nickel monosilicide [Pmmn] was studied in BLYP, where its D(E) averaged from about 0.2 eV below to about 0.2 eV above EF equals 0.325 states/eV per atom and its average Fermi velocity equals 5.560 10⁵ m/s.
The (110) surface plane of Mo1 Re1 S2 Te2 [Imm2] (15.3 Å slab) was studied in GGA-PBE, where its D(E) averaged from about 0.2 eV below to about 0.2 eV above EF equals 0.324 states/eV per atom.
The (001) surface of CuS2 [Pa-3] (8.6 Å film) was studied in r2SCAN+D3(BJ), where its D(E) averaged from about 0.2 eV below to about 0.2 eV above EF equals 0.540 states/eV per atom.
Within GGA-PBE, a (111)-oriented film of molybdenum (~8 Å thick) is found to have a D(E) averaged from about 0.2 eV below to about 0.2 eV above EF of 0.728 states/eV per atom.
The (100) surface plane of Al2 Ni1 Pt1 [Pmn2_1] (4.1 Å slab) was studied in GGA-PBEsol, where its D(E) averaged from about 0.2 eV below to about 0.2 eV above EF equals 0.527 states/eV per atom.
Within LDA (VWN), vanadium disulfide [P-3m1] is found to have a D(E) averaged from about 0.2 eV below to about 0.2 eV above EF of 0.684 states/eV per atom and an average Fermi velocity of 3.436 10⁵ m/s.
The (001) surface plane of B1 germanium carbide (4.3 Å slab) was studied in LDA (remark: doubtful), where its D(E) averaged from about 0.2 eV below to about 0.2 eV above EF equals 0.554 states/eV per atom.
Within GGA-PBE, the (11-20) surface of TaVC2 [R-3m] (6.2 Å film) is found to have a D(E) averaged from about 0.2 eV below to about 0.2 eV above EF of 0.562 states/eV per atom.